## RbLa2TlSe4 (rubidium lanthanum thallium selenide) in P-6m2, no. 187
WC results
direction-averaged hole mass mh (harmonic mean): 0.919 mₑ

## Zr4CrC2N3 in I4mm
MACE-MPA-0 (machine-learned potential) results
remark: not the ground state
lowest Γ-point phonon frequency excluding acoustic modes (imaginary reported as negative): -140.4 cm-1

## ordered Al0.5Ga1.5NAs in R3m, no. 160
MACE-MPA-0 (machine-learned potential) results
volume per atom: 17 Å3/atom

## GeTe2 in P2_1/c, no. 14
DFT (LDA) results
near-Fermi-level density of states (DOS, window half-width ≈ 0.4 eV): 0.292 states/eV per atom

## Ca2MgAsN in P4/mmm, no. 123
SevenNet-l3i5 (machine-learned potential) results
bulk modulus B0: 59 GPa

## Cr-Rh-Au compound CrRhAu in P4/nmm, no. 129
MACE-MPA-0 (machine-learned potential) results
remark: not the ground state
volume per atom: 16 Å3/atom

## Na2InBO4 in I-4
DFT-PBEsol results
calculated band gap: 2.4 eV

## NaTl2TaSe4 (sodium thallium tantalum selenide) in I-42m, no. 121
DFT-HSE06 results
electron effective mass m*: 0.80 mₑ